crystal; space group; case; theory; remark; result; experiment
KRu₁₆Sn₈Sr₄Ta₆Ti₂; I4mm; -; r2SCAN+rVV10; -; "Wulff shape flatness 6.59; average surface energy γ_avg of the Wulff particle 0.62 J m-2; formation energy of a 5 nm nanoparticle -0.314 eV/atom; sphericity (Wulff construction) 0.54"; -
GaPSZn; Pmm2; -; DFT (r2SCAN); -; V/N 19.9 Å³ per atom; -
MgS₃Zr; C2/m; -; DD-r2SCANH with spin-orbit coupling; -; calculated band-gap energy 2.29 eV; -
Ba₂Na₆SrTe₆; P3̄m1; -; r2SCAN+rVV10; -; magnetization M 0.00 μB per atom; -
BaCs₂H₆Sr(001) slab; P2₁/c; -; DFT (r2SCAN); -; surface energy γ 0.26 J m-2; -
tetragonal PtS; -; -; r2SCAN+rVV10; -; enthalpy of formation -0.53 eV/atom; formation enthalpy -20.18 kcal/mol (298 K)
FeMnNb₂Si₂; Pmc2₁; -; DFT (r2SCAN); -; compression modulus 179 GPa; -
AlRuY₂; Fm3̄m; -; DFT (r2SCAN); -; "shear modulus 35 GPa; elastic modulus 93 GPa"; -
LaNaSe₂; C2/m; -; DFT (r2SCAN); -; electronic contribution to the dielectric constant from r2SCAN 5.64; -
HgS₃Zn₂; Cmc2₁; -; HSE06+D3; -; V/N 20.9 Å³ per atom; -
Na3LaH2O2; Pmma; -; DFT (r2SCAN); -; calculated band-gap energy 3.63 eV; -
Ag₃CdK₂; P6₃/mmc; -; r2SCAN+rVV10; -; V/N 24.6 Å³ per atom; -
AlRe₃ScZr; P6₃mc; -; DFT-PBEsol; -; enthalpy of formation -0.43 eV/atom; -
Cu₄LaP₂(211) slab; P4₂/mnm; -; RPBE; relaxed again to a volume 11% larger than its try's; "RPBE ΔE_ads(*H) -0.33 eV; energy of adsorption of CH₃ (GGA-RPBE) 0.61 eV; RPBE adsorption energy difference ΔE_H − ΔE_CH₃ -0.94 eV"; -
CaCr₆O₃₆Te₁₃; P3; -; DFT (r2SCAN); -; V/N 20.7 Å³ per atom; -
As₂Mg₄Te; P6₃/mmc; -; HSE06+D3; -; calculated band-gap energy 1.43 eV; -
Nb₃O₈Tl(100) slab; C2/m; against: water; r2SCAN+rVV10; -; "ionisation energy I at the semilocal level 6.11 eV; χ (semilocal DFT) 3.52 eV"; -
BiRh₂; P6₃/mmc; -; r2SCAN+rVV10; -; magnetization M 0.00 μB per atom; -
AlBiCa₂O₆; P2₁/c; -; r2SCAN+rVV10; -; "crystal density 5.88 g/cc; energy above the lowest-energy combination of other phases 7 meV per atom; E_coh per atom 5.36 eV/atom"; -
ordered AlSb₀.₅As₀.₅; P4̄m2; -; HSE06 with spin-orbit coupling; -; calculated band-gap energy 1.49 eV; -
Te₂TiTl; P6₃/mmc; -; DFT (r2SCAN); -; V/N 29.3 Å³ per atom; -
NiO₂Pt(011̄2) slab; R3̄m; slab: large; DFT (r2SCAN); -; "H₂O adsorption energy (r2SCAN) -0.64 eV; NH₃ adsorption energy (r2SCAN) -0.94 eV; ΔEad(H₂O) − ΔEad(NH₃) from DFT with r²SCAN 0.30 eV"; -
Ag₂Al₂SeTe₃; C2; -; hybrid DFT (HSE06); -; "calculated minimum direct energy gap 2.07 eV; calculated band gap including spin-orbit coupling 1.91 eV"; -
CsN₂O₂Sc₃; P2₁/m; -; r2SCAN+rVV10; -; "shear modulus 33 GPa; elastic modulus 82 GPa"; -